RbPtO6Cl (P312, #149); PBEsol; min. optical phonon freq. at Γ (imag. as negative): 65.35 cm-1; average ε∞: 4.983; zero-frequency electronic refractive index (directional average): 2.232; refractive index difference ne − no: -0.849
CdIr2Sn2 (P-3m1), +1% biaxial strain in the (0001) plane; HISS; min. optical phonon freq. at Γ (imag. as negative): 76.76 cm-1
Sr2SBr2 (R-3m, #166); optB86b-vdW; min. optical phonon freq. at Γ (imag. as negative): 57.48 cm-1
ZrCuGa (F-43m); PET-OMat-S (machine-learned potential); min. optical phonon freq. at Γ (imag. as negative): 188.8 cm-1
ScAs3Se6 (R3m); PET-OMAD-S+D3(BJ) (machine-learned potential); min. optical phonon freq. at Γ (imag. as negative): 30.47 cm-1
Ca3GaO (Pm-3m, #221), -0.8% equibiaxial strain in (001); MACE-MPA-0 (machine-learned potential); min. optical phonon freq. at Γ (imag. as negative): 92.48 cm-1
LaZnSi (P4/nmm, #129); PET-OMAD-S (machine-learned potential); min. optical phonon freq. at Γ (imag. as negative): 70.85 cm-1
B11 TiCu, -3% equibiaxial strain in (110); PBEsol; min. optical phonon freq. at Γ (imag. as negative): 170.1 cm-1